DFT results

Task: estimate the RPBE//r2SCAN+rVV10 result for the reaction 1/2 O2(g) → O(surface) on clean C(100)-(2×1) surface of diamond, with symmetric dimers, after uptake of 4.0 O atoms/nm² (1.01 nm² cell) (remark: r2SCAN+rVV10 missed its lab check on metals; a rebuilt layer, which a real surface needn't reach; its electronic state is in doubt; r2SCAN+rVV10's magnetism here may be an artefact).
Answer: mean energy change of the reaction on going from zero to this coverage -2.56 eV and average reaction energy from 1.0 per nm² to this coverage -2.78 eV

Task: estimate the r2SCAN ΔSCF on r2SCAN+rVV10 geometries result for a Cl atom (bonded to Ga of the surface) of the adsorbed product of the step HfCl4 → HfCl3* + Cl* on bare, unpassivated (110) GaAs (coverage 0.74 per nm²) (remark: not checked against measurements; the product may have lower forms).
Answer: Cl 2p3/2 core-level shift (CLS) from the line of Cl bound to Hf in gas-phase HfCl4 -3.26 eV, initial-state component of the Cl 2p3/2 binding energy shift with respect to Cl bound to Hf in gaseous HfCl4 -1.37 eV and screening contribution to the Cl 2p3/2 binding energy shift with respect to Cl bound to Hf in gaseous HfCl4 -1.89 eV

Q: What does rev-vdW-DF2 give for NbH2Cp adsorbed on Si-terminated NbSi2(10-12) (remark: the surface itself rearranges)?
A: The smallest bond length between Nb of the adsorbate and Si of the surface is 2.51 Å, the minimum Nb(ads)-Nb(surf) bond distance is 2.96 Å, the smallest bond length between H of the adsorbate and Nb of the surface is 1.95 Å, the longest Nb-C bond length in the adsorbate is 2.41 Å, the longest C-C bond length in the adsorbate is 1.43 Å and the longest Nb-H bond length in the adsorbate is 2.02 Å.

Q: What does r2SCAN give for the carbon-nitrogen pair (C_Ge–N_Ge) in diamond-cubic germanium (space group #227) (at the measured lattice, charge -1, atom: C with 3 Ge at 1.94 Å, part of the defect)?
A: The QTAIM atomic charge of C in the ground state is -1.25 e.

Q: What does r2SCAN give for titanium-doped tetragonal-phase ZrO2 (P42/nmc), doping level 12.5% of cation sites (clamped to the polar phase's (111) plane at 0% biaxial strain, in its own lowest orientation, one quasi-random Zr28Ti4O64 cell) (remark: the same calculation in r2SCAN+rVV10 missed its lab check; the tetragonal cell is distorted, and is tetragonal only on average)?
A: The mean static dielectric constant at fixed strain is 54.8, the static ε_zz at fixed strain, z along the film normal and the fourfold axis at about 55° to z is 57.8, the minimum principal static dielectric constant (clamped, constant strain) is 19.1, the intermediate principal static κ at fixed strain is 66.3 and the largest principal static relative permittivity ε^S is 79.0.

Q: What does r2SCAN+rVV10 give for a polar o-phase (Pca21) Hf0.5Zr0.5O2 (101) film with 8 layers of metal ions and vacuum on both sides (polar axis c, Hf and Zr in alternate planes, at -1.5% biaxial strain, bare, faces named by its polarization as cut) (remark: not checked against measurements; the film left that phase as it relaxed, and what it became depends on the search)?
A: The average bond length of 2-fold coordinated O at the negative polar surface is 2.01 Å, the avg. O Bader charge (bound to 2 cations, negative polar face) is -1.25 e, the average bond length of 3-fold coordinated O at the negative polar surface is 2.10 Å and the avg. O Bader charge (bound to 3 cations, negative polar face) is -1.31 e.

Task: estimate the transition-state theory on HSE06-D3(BJ)//r2SCAN+rVV10 result for the reaction O-H* + Hf(OtBu)4 → O-Hf(OtBu)3* + tBuOH (Hf(OtBu)4 = tetrakis(tert-butoxo)hafnium) on a-WO3 with 4.1 OH/nm² (W native oxide model) (1.46 nm² cell, gas at 10 Pa) (remark: r2SCAN+rVV10 missed its lab check on sticking probabilities; an upper limit; no saddle was found; one patch of a glass that a learned potential made).
Answer: log10 of the site-normalised net rate (s⁻¹) at 150 °C, parallel reactions not considered 4.1, log10 of the site-normalised net rate (s⁻¹) at 250 °C, parallel reactions not considered 4.0, log10 of the site-normalised net rate (s⁻¹) at 350 °C, parallel reactions not considered 4.0 and log10 of the site-normalised net rate (s⁻¹) at 450 °C, parallel reactions not considered 4.0

Task: estimate the HSE06-D3(BJ)//r2SCAN+rVV10 result for the reaction Ca(hfac)* + F* + Hhfac(g) → Ca(hfac)2* + HF(g) at a top Ca atom (originally bonded to 7 F) on CaF2(111) (1.52 nm² cell) (remark: not checked against measurements).
Answer: reaction energy ΔE for taking up the ligand -0.06 eV

Task: estimate the rev-vdW-DF2 result for the cyclo[CH(O)CHCHCHCH] surface species on molybdenum (110).
Answer: smallest bond length between O of the adsorbate and Mo of the surface 2.11 Å, smallest bond length between C of the adsorbate and Mo of the surface 2.15 Å, O–C bond length in the adsorbate 1.46 Å and longest C-C bond length in the adsorbate 1.54 Å

Q: What does r2SCAN+rVV10 give for WCl5 on clean Si(100)-p(2×2) with buckled dimers (coverage 0.85 per nm², intact) (remark: this method missed its lab check; at best metastable, as a reacted form is lower in r2SCAN+rVV10)?
A: The adsorption energy E_ads (negative = exothermic) is -3.17 eV.

Q: What does scalar-relativistic PBE0 give for an isolated system of one neutral beryllium atom and one neutral gold atom (lowest electronic state found, relative to the separate atoms) (remark: not checked against measurements)?
A: The interaction energy ΔE_int at 1 Å is 40.42 eV, the interaction energy ΔE_int at 1.1 Å is 24.63 eV, the interaction energy ΔE_int at 1.2 Å is 14.75 eV, the interaction energy ΔE_int at 1.3 Å is 8.420 eV, the interaction energy ΔE_int at 1.4 Å is 4.309 eV and the interaction energy ΔE_int at 1.5 Å is 1.626 eV.

Task: estimate the r2SCAN+rVV10 result for the 180° domain wall on (11-20) in wurtzite Al0.500Mg0.250Hf0.250N (the armchair inversion boundary, one random arrangement of 240 sites).
Answer: a_single-domain 3.318 Å and unit-cell edge c of a single domain 4.981 Å

Q: What does HSE06 ΔSCF on r2SCAN+rVV10 geometries give for a C atom (bonded to 3 H and C; one of 3 alike) of intact adsorbed AlEt3 on non-crystalline HfO2 carrying 6.7 OH per nm² of surface (coverage 0.84 per nm²) (remark: its lab check passed, but had no case like this; one small patch, and a learned potential made the glass)?
A: The C 1s binding energy (referenced to the vacuum level of the adsorbate-free surface, calibrated to one measured line) is 288.73 eV.

Q: What does r2SCAN give for silver substituting for titanium (Ag_Ti) in rutile titanium dioxide (space group #136) (net spin 1 μB at charge -2 and 0 μB at charge -3) (remark: depends on the cell's size; such barriers missed their lab check, and real ones can be far lower)?
A: The classical barrier for electron capture at charge state -2 (configuration-coordinate diagram) is 0.08 eV and the ΔE_b for e⁻ capture (Marcus), initial charge state -2 is 0.07 eV.

Task: estimate the r2SCAN+rVV10 result for OH on amorphous SiO2 with 4.1 Si-CH3 groups/nm² (coverage 0.69 per nm², intact) (remark: not checked against measurements; one small patch, and a learned potential made the glass; at best metastable, as a reacted form is lower in r2SCAN+rVV10; a bond of the surface opens).
Answer: adsorption energy E_ads (negative = exothermic) -1.42 eV

Task: estimate the r2SCAN ΔSCF on r2SCAN+rVV10 geometries result for a surface Al atom (bonded to H and 3 O; 0.6 Å above the adsorbate-free surface's top heavy atom; one of 2 alike) beside reacted SiH2 (split into Si (on O) and 2 × H (on Al)) on bare (0001) surface of α-Al2O3 (coverage 0.73 per nm²) (remark: its lab check passed, but had no case like this; its calibration, in a metal, may not carry over; other products may be lower).
Answer: Al 2p3/2 binding energy (referenced to the vacuum level of the adsorbate-free surface, calibrated to one measured line) 77.79 eV